(001)Si/SiO2 structure (model no. 3), O atom (bonded to 2 Si at 1.61 to 1.62 Å with an angle of 156°; 4.1 Å from the defect's centre; 0.3 Å into the amorphous SiO2 from the interface) at a Si vacancy with added 3 H (charge +1; 3.3 Å into the Si from the interface) in a stack by r²SCAN ΔSCF on HSE06 geometries (remark: atoms' shifts narrowly missed their lab check; one small model of the interface; a final state kept from drawing electrons into an empty level) → core-level O 1s binding-energy shift (relative to the mean line inside the amorphous SiO2 without the defect) -0.76 eV
amorphous Al2O3 on β-Ga2O3(-201), O atom (bonded to 3 Al at 1.76 to 1.84 Å; 2.4 Å from the defect's centre; 1.0 Å into the amorphous Al2O3 from the interface) at an O vacancy (charge 0; 1.9 Å into the amorphous Al2O3 from the interface) in a stack by r²SCAN ΔSCF on HSE06 geometries (remark: atoms' shifts narrowly missed their lab check; one small model of the interface; the glass has partly ordered; includes this model's interface dipole) → core-level O 1s binding-energy shift (relative to the mean line inside the β-Ga2O3 without the defect) -0.41 eV
amorphous In-Ga-Zn-O (In:Ga:Zn = 3:1:1), O atom (neighbours Ga at 1.86 Å (which has 4 O), In at 2.06 Å (4 O), In at 2.18 Å (6 O)), sample 5, generated by quenching, no defect introduced by LAK ΔSCF on r²SCAN geometries (remark: not checked against measurements; a learned potential made the glass) → core-level O 1s binding-energy shift (relative to its element's mean in the defect-free film) 0.08 eV
hydroxylated monoclinic HfO2(-111) surface (2.3 terminal OH/nm², 2.3 bridging OH/nm²), O atom (in C10H14IrO4; bonded to C and Ir, and to Hf of the surface) of the adsorbed product of the step O-H* + Ir(acac)3 → O-Ir(acac)2* + Hacac, coverage = 0.76/nm2 by r²SCAN ΔSCF on r²SCAN+rVV10 geometries (remark: not checked against measurements; the product may have lower forms) → core-level O 1s binding-energy shift (relative to O bonded to C and Ir in gaseous Ir(acac)3) 0.76 eV, initial-state part of the O 1s shift (relative to O bonded to C and Ir in gaseous Ir(acac)3) 1.67 eV, final-state (screening) part of the O 1s shift (relative to O bonded to C and Ir in gaseous Ir(acac)3) -0.91 eV
amorphous SiO2/amorphous InGaZnO4 heterostructure, O atom (bonded to 2 Zn at 1.98 to 2.00 Å and 2 In at 2.19 Å; 2.7 Å from the defect's centre; 6.4 Å into the amorphous InGaZnO4 from the interface) at interstitial O (charge -2; 4.4 Å into the amorphous InGaZnO4 from the interface) in a stack by r²SCAN ΔSCF on HSE06 geometries (remark: atoms' shifts narrowly missed their lab check; one small model of the interface; atoms move off their sites; not converged with the cell's size) → core-level O 1s binding-energy shift (relative to the mean line inside the amorphous InGaZnO4 without the defect) -1.01 eV
non-crystalline In-Zn oxide of metal composition In:Zn = 1:2, O atom (of a hydroxyl; neighbours Zn at 1.93 Å (which has 4 O), In at 2.27 Å (7 O), Zn at 2.36 Å (5 O); H at 0.986 Å; 0.99 Å from the defect) at interstitial H (charge -1; as a hydroxyl; nearest metals Zn at 2.2 Å, Zn at 2.4 Å, Zn at 2.5 Å, In at 2.7 Å and In at 2.7 Å) by LAK ΔSCF on r²SCAN geometries (remark: a learned potential made the glass; metals trap two of the electrons, and in HSE06 such forms are almost never as stable as charge +1; includes a lasting rearrangement of the glass; without the cell's charged background, about 0.2 eV higher per unit of positive charge) → core-level O 1s binding-energy shift (relative to its element's mean in the defect-free film) 0.81 eV
glassy In2O3, O atom (neighbours In at 2.05 Å (which has 4 O), In at 2.09 Å (5 O), In at 2.10 Å (6 O); 2.91 Å from the defect) at an O vacancy (charge 0; the missing O was bonded to 4 In; nearest metals In at 1.9 Å, In at 2.1 Å, In at 2.3 Å, In at 2.8 Å and In at 3.9 Å) by HSE06 ΔSCF on r²SCAN geometries (remark: not checked against measurements; a learned potential made the glass; the structure isn't a minimum in HSE06; it may ionize in a larger cell) → core-level O 1s binding-energy shift (relative to its element's mean in the defect-free film) -0.24 eV
monoclinic HfO2(010) between TiN(001) electrodes, O atom (bonded to 1 Mg at 1.92 Å, 1 Hf at 1.95 Å and 1 Ti at 1.96 Å; bonded to the added Mg; 2.0 Å into the monoclinic HfO2(010) from the electrode's outer plane) at Mg on Hf's site (3.2 Å into the monoclinic HfO2(010) from the electrode's outer plane) in a stack by LAK ΔSCF on r²SCAN geometries (remark: atoms' shifts narrowly missed their lab check; one small model of the interface; the stack has a lower, rebuilt form; the shift's zero is unsure by a few tenths of an eV) → core-level O 1s binding-energy shift (relative to the mean line 3 to 5.5 Å from the metal in the monoclinic HfO2(010) without the defect) -1.09 eV